We ran HSE06 on a sheet of AlGaSeS (remark: doubtful: it includes the strain energy of another functional's geometry) and found that its mixing energy relative to isostructural Ga2SeS and Al2SeS sheets is -27.65 meV per atom.